DFT results

ωB97M-V//ωB97X-D3(BJ) predicts that gaseous IrFCl2 (name: dichlorofluoroiridium) has a ground-state spin multiplicity of 3.
ωB97M-V//ωB97X-D3(BJ) predicts that gaseous TiF(OH)2⁺ (cation of: fluorodihydroxotitanium) has a ground-state spin multiplicity of 1.
ωB97M-V//ωB97X-D3(BJ) predicts that gaseous NiHI⁺ (rearranged, cation of: hydridoiodonickel) has a ground-state spin multiplicity of 2.
ωB97M-V//ωB97X-D3(BJ) predicts that gaseous MoO2(OH)⁻ (anion of: hydroxodioxomolybdenum) has a ground-state spin multiplicity of 1.
ωB97M-V//ωB97X-D3(BJ) predicts that gaseous VEtCl3⁺ (cation of: trichloro(ethyl)vanadium) has a ground-state spin multiplicity of 1.
ωB97M-V//ωB97X-D3(BJ) predicts that gaseous Mo(CO)2(N2)⁻ (anion of: dicarbonyl(dinitrogen)molybdenum) has a ground-state spin multiplicity of 2.
ωB97M-V//ωB97X-D3(BJ) gives gaseous Ir(acac)2⁺ (cation of: bis(acetylacetonato)iridium) a ground-state spin multiplicity of 3.
ωB97M-V//ωB97X-D3(BJ) predicts that gaseous IrHCl2⁺ (cation of: dichlorohydridoiridium) has a ground-state spin multiplicity of 4.
ωB97M-V//ωB97X-D3(BJ) gives gaseous Mo(NtBu)Br⁺ (cation of: bromo(tert-butylimido)molybdenum) a ground-state spin multiplicity of 3.
ωB97M-V//ωB97X-D3(BJ) predicts that gaseous Si(NMe2)⁻ (anion of: (dimethylamido)silicon) (remark: a ground state's spin is unsure) has a ground-state spin multiplicity of 3.
ωB97M-V//PBE0-D3(BJ) predicts that gaseous Ru(iPr-amd)3 (iPr-amd: N,N'-diisopropylacetamidinato) has a ground-state spin multiplicity of 2.
ωB97M-V//ωB97X-D3(BJ) gives gaseous PtOBr2⁻ (anion of: dibromooxoplatinum) a ground-state spin multiplicity of 2.
ωB97M-V//ωB97X-D3(BJ) gives gaseous VI3 (name: vanadium triiodide) a ground-state spin multiplicity of 3.
ωB97M-V//ωB97X-D3(BJ) gives gaseous Co(SiH3)(CO)⁺ (cation of: carbonyl(silyl)cobalt) (remark: spin-contaminated) a ground-state spin multiplicity of 2.
ωB97M-V//ωB97X-D3(BJ) predicts that gaseous Mo(SiH3)(OH)Cl3 has a ground-state spin multiplicity of 2.
ωB97M-V//ωB97X-D3(BJ) gives gaseous InH(OtBu)⁻ (anion of: (tert-butoxo)hydridoindium) a ground-state spin multiplicity of 1.
ωB97M-V//ωB97X-D3(BJ) predicts that gaseous OsO2⁻ (anion of: osmium dioxide) has a ground-state spin multiplicity of 2.
ωB97M-V//ωB97X-D3(BJ) predicts that gaseous Cu(OH)(Me-amd)⁻ (rearranged, anion of: (N,N'-dimethylacetamidinato)(hydroxo)copper) has a ground-state spin multiplicity of 1.
ωB97M-V//ωB97X-D3(BJ) predicts that gaseous SiH(OEt) (name: ethoxohydridosilicon) has a ground-state spin multiplicity of 1.
ωB97M-V//ωB97X-D3(BJ) predicts that gaseous NiCpI has a ground-state spin multiplicity of 3.
ωB97M-V//ωB97X-D3(BJ) predicts that gaseous Rh(NH2)⁻ (anion of: amidorhodium) (remark: spin-contaminated) has a ground-state spin multiplicity of 2.
ωB97M-V//PBE0-D3(BJ) gives gaseous RhF (remark: spin-orbit coupling is treated only roughly; the program warned about an electronic state) a ground-state spin multiplicity of 3.
ωB97M-V//ωB97X-D3(BJ) gives gaseous Re(OH)4 (name: tetrahydroxorhenium) a ground-state spin multiplicity of 2.
ωB97M-V//ωB97X-D3(BJ) predicts that gaseous CoCl(CO)2 (name: dicarbonylchlorocobalt) has a ground-state spin multiplicity of 3.